Computed values

Formula	Symmetry	Case	Theory	Hole deformation potential [eV]
Hf1 Os2 Si1	Fm-3m	temperature: 900, bands: hse06, carriers: holes, doping: 19	strained cells' levels (r2SCAN, without spin-orbit coupling)	1.9
NaBiTe2	Fd-3m	temperature: 600, bands: hse06, carriers: holes, doping: 19	strained cells' levels (r2SCAN, without spin-orbit coupling)	0.8
As1 Ga1 Ge2 Te6	R3	temperature: 600, bands: hse06, carriers: holes, doping: 19	strained cells' levels (r2SCAN, without spin-orbit coupling)	1.8
Mg1 Na2 Si1	P6_3/mmc	temperature: 600, bands: hse06, carriers: holes, doping: 19	strained cells' levels (r2SCAN, without spin-orbit coupling)	2.0
Bi1 Ni1 Rh3 Te3 Y4	R3m	temperature: 600, bands: hse06, carriers: holes, doping: 19	strained cells' levels (r2SCAN, without spin-orbit coupling)	2.6
Ag2 Ge1 Mg1 Te4	I-4	temperature: 900, bands: hse06, carriers: holes, doping: 19	strained cells' levels (r2SCAN, without spin-orbit coupling)	1.8
Al1 In1 Sb2	R3m	temperature: 600, bands: hse06, carriers: holes, doping: 19	strained cells' levels (r2SCAN, without spin-orbit coupling)	3.0
Cu2 Li1 O4 V1	I-42m	temperature: 600, bands: hse06, carriers: holes, doping: 19	strained cells' levels (r2SCAN, without spin-orbit coupling)	1.0
P3 Pb4 Sb1	P-3	temperature: 600, bands: hse06, carriers: holes, doping: 19	strained cells' levels (r2SCAN, without spin-orbit coupling)	1.6
Bi1 Ga1 Ge2 Te6	R3	temperature: 600, bands: hse06, carriers: holes, doping: 19	strained cells' levels (r2SCAN, without spin-orbit coupling)	1.8
Al1 Au1 Cu1 Ga1 Te4	I-4	temperature: 900, bands: hse06, carriers: holes, doping: 19	strained cells' levels (r2SCAN, without spin-orbit coupling)	1.8
Sb1 Sc1 Te3	Pnma	-	strained cells' levels (r2SCAN, without spin-orbit coupling)	1.1
Cs1 Sb1 Sn1	P6_3mc	temperature: 600, bands: hse06, carriers: holes, doping: 19	strained cells' levels (r2SCAN, without spin-orbit coupling)	1.3
AgCu2Sc3Se6	P31m	temperature: 900, bands: hse06, carriers: holes, doping: 19	strained cells' levels (r2SCAN, without spin-orbit coupling)	1.5
As1 Hg2 P3	P2_1	temperature: 600, bands: hse06, carriers: holes, doping: 19	strained cells' levels (r2SCAN, without spin-orbit coupling)	2.0
S4 Se1 Sn5	Cmc2_1	temperature: 600, bands: hse06, carriers: holes, doping: 19	strained cells' levels (r2SCAN, without spin-orbit coupling)	2.3